Computed values

With DFT-PBE, we obtain for monoclinic CoPt₃GeSi₃ in Pm (+0.75% uniaxial strain along [100]) a lattice parameter along the a axis of 5.545 Å, a lattice parameter b of 3.552 Å, a cell parameter along the c axis of 6.002 Å, a D_calc of 11.25 g/cc, an average distance from each atom to its closest neighbor of 2.403 Å and a minimum first-shell distance around Ge of 2.442 Å.
Calculations on orthorhombic WVN₂ in Imm2 with PET-OMat-S (machine-learned potential) yield a V/N of 10 Å^3/atom.
Calculations on orthorhombic Cs₂TeSe₂ in Cmc2₁ (+0.8% uniaxial strain along [010]) with PW91 yield an effective mass of electrons of 0.54 m_e.
Calculations on Sb2Se2Te in R3m (+1.5% biaxial strain in the (0001) plane) with PBE+D3(BJ) (remark: without LO-TO splitting) yield a maximum zone-center phonon frequency (no LO-TO splitting) of 185 cm-1.
With DFT-PBE, we obtain for PdAg2Cu3Sn2 in Pm (-2.4% uniaxial strain along [100], other dimensions held) an average distance from each atom to its closest neighbor of 2.749 Å, a minimum first-shell distance around Pd of 2.774 Å and a longest Pd–neighbour distance in the first coordination sphere of 2.969 Å.
Calculations on BaAl2HfO6 in P4/mmm with PW91 yield a theoretical Eg (direct) of 2.670 eV.
Calculations on tetragonal ordered Zr₀.₅Ti₀.₅O₂ in P4̄m2 with DFT-PBEsol yield a lattice parameter along the a axis of 3.478 Å, a cell parameter along the c axis of 5.138 Å, a D_calc of 5.427 g/cc and an average distance from each atom to its closest neighbor of 1.982 Å. When Zr0.5Ti0.5O2 (orthorhombic, Pbcn) is measured, the density is 5.15 g/cm³ (theoretical density from unit cell).
With WC, we obtain for akimotoite (MgSiO3) in R-3 (remark: doubtful: it includes the strain energy of another functional's geometry) a ΔHf of -2.8 eV/atom. Measurements on it find a formation enthalpy of -1486.6 kJ/mol (ilmenite, 298 K).